First-principles data

ZrBaF6 in Fm-3m, no. 225; DFT-HSE06 (remark: doubtful: two programs disagree under PBEsol); mean distance between the barium site and the 6 closest atoms 2.594 angstrom
V2BaO6 in C2/m, no. 12; DFT-PBEsol; mean distance between the barium site and the 6 closest atoms 2.609 angstrom
Ba6Te2S3Se in C2, no. 5; DFT-r2SCAN; mean distance between the barium site and the 6 closest atoms 3.344 angstrom
CoBa2I6 in C2/m; r²SCAN+rVV10; mean distance between the barium site and the 6 closest atoms 3.508 angstrom
SnBaS2 in P2_1/m, no. 11; DFT-PBEsol; mean distance between the barium site and the 6 closest atoms 3.111 angstrom
Pb2BaBr5Cl in Cm, no. 8; DFT-r2SCAN; mean distance between the barium site and the 6 closest atoms 3.217 angstrom